## monoclinic HfO2, C_O–Sr_Hf pair, charge -1, spin 1/2, on the O site with 3 Hf at a mean 2.08 Å, about C1 symmetry, nucleus: Hf with 6 O at 2.02 to 2.29 Å and 1 C at 2.25 Å, 2.25 Å from the atom with the most spin
PBEsol on HSE06 geometries results
remark: the isotropic part lacks core polarization
isotropic hyperfine coupling constant of ¹⁷⁷Hf: -18.2 MHz
axial part (A∥ − A_iso)/2 of the ¹⁷⁷Hf hyperfine tensor: 1.13 MHz